DFT results

the reaction SiBrCH3* → CH3* + SiBr* on Si-terminated TaSi2(10-12); harmonic transition-state theory on optB88-vdW//rev-vdW-DF2 (remark: the same calculation in rev-vdW-DF2 missed its lab check on barriers; a lower path, on which other bonds change too, may exist); log10 of the forward rate constant in s⁻¹ at 200 °C: -1.2; log10 of the forward rate constant in s⁻¹ at 300 °C: 1.2; log10 of the forward rate constant in s⁻¹ at 400 °C: 2.9; common logarithm of the rate constant of the back reaction in s⁻¹ per site, at 300 °C and unit coverages: -0.4
gas-phase dissociative ionization e⁻ + NEtMe2 → NEtMe⁺ (rearranged) + CH3 + 2 e⁻, parent molecule: ethyldimethylamine; PBE0-D3(BJ)//ωB97X-D3(BJ); thermodynamic threshold (T = 0 K): 8.39 eV
hydroxylated wurtzite ZnO(0001), with 5.6 bridging OH per nm², surface Zn atom (bonded to 3 O, and to O of the adsorbate; 1.2 Å below the adsorbate-free surface's top heavy atom) beside reacted EtOH (split into C2H5O (on Zn) and H (on O)), coverage 0.92 per nm²; r2SCAN on r2SCAN+rVV10 geometries (remark: the slab has an unscreened polarization field; other products may be lower); Bader atomic charge q(Zn) in the electronic ground state: 1.29 e; Q_Bader of Zn (final state, incl. core-hole charge): 1.87 e
adsorbed AlH₂(CH₃) on Al/Ir-terminated IrAl(110); rev-vdW-DF2 (remark: a bond is so stretched that an adsorbate may be little more than its pieces); change in zero-point energy upon adsorption: 0.07 eV; net charge of the adsorbed species by Bader analysis: 0.93 e; adsorption-induced work function change at a coverage of one adsorbate per 1.02 nm²: -0.59 eV; wavenumber of the stiffest harmonic adsorbate mode: 3028 cm-1
substrate-free HfO₂ film 6 cation layers thick, cut parallel to the (1̄11) plane of the monoclinic P21/c crystal, bare, doped with 1 Y for Hf and 1 interstitial H per 44 Å² cell, dopants in the middle layers; r2SCAN+rVV10 (remark: not checked against measurements); solution energy (taking up bixbyite Y2O3 and H2O and giving off monoclinic HfO2): 0.113 eV per Y; magnitude of the dopant-induced change in the vacuum potential step across the slab: 0.13 eV
gaseous FeCl2(CO)2⁻, quartet, anion of: dicarbonyldichloroiron; ωB97M-V//ωB97X-D3(BJ); electronic energy of the doublet relative to the quartet: 0.47 eV
fluorite CeO₂, F substituting for O; DD-RSH-CAM (remark: this method missed its lab check on levels); zero-phonon line (ZPL) for hole capture at q = 0: 3.42 eV; d_FC (hole capture, initial charge state 0): 1.03 eV; average phonon energy for hole capture in charge state 0: 65 meV; lower bound on the Huang–Rhys factor S for hole capture in charge state 0: 16.0; classical barrier for nonradiative hole capture in charge state 0: 1.39 eV; photoluminescence peak energy for radiative recombination of a valence-band hole with the defect in charge state 0: 2.39 eV
amorphous Al2O3 with 7.2 OH per nm², MoCl5 adsorbed on a full inhibitor layer of (dimethylamino)dimethyl(octyl)silane (bound by SiMe2(nOct)(NMe2) + H* → SiC10H23* + C2H7N; 2.7 per nm²), less one molecule per cell,, 1.11 nm² cell; transition-state theory on optB88-vdW//r2SCAN+rVV10 (remark: not checked against measurements; energies may be too low, as the slab itself rearranged; it binds more strongly between the inhibitors; one patch of a glass that a learned potential made; rates may be too high at low temperature; the slab has a lower form; with estimated vibrations); Arrhenius activation energy of molecular desorption at 400 °C: 0.85 eV; log10[k_des,mol (s⁻¹)] at 250 °C: 8.4; log10[k_des,mol (s⁻¹)] at 400 °C: 10.2; log10[k_des,mol (s⁻¹)] at 550 °C: 11.4
gaseous TiCl3(OPh), name: trichloro(phenoxo)titanium; ωB97X-D3(BJ); vibrational zero-point energy: 2.728 eV
elementary step SiF₃CH₃* → CH₃* + SiF₃* on NiSi(111) with mixed Ni/Si termination; optB88-vdW//rev-vdW-DF2 (remark: the same calculation in rev-vdW-DF2 missed its lab check); activation energy from the adsorbed reactant: 1.66 eV; transition-state energy relative to the gas-phase reactant: 1.26 eV
CH₃NH₂ adsorbed on the Mo (111) facet; RPBE//rev-vdW-DF2 (remark: the same calculation in rev-vdW-DF2 missed its lab check); binding energy to the surface (negative if bound): -0.72 eV; formation energy referenced to gas-phase CH₄, NH₃ and H₂: 0.44 eV
a free-standing (110) film of 6 cation layers cut from tetragonal (P42/nmc) ZrO2, indexed on a 3.6 × 3.6 × 5.2 Å cell, with 2 HF taken up on each face per 26 Å² cell; r2SCAN+rVV10 (remark: not checked against measurements; sensitive to the arrangement of H); absolute vacuum-level difference between the two surfaces: 0.00 eV; IE shift vs. bare film (from bulk E_v, avg. of both faces): -0.51 eV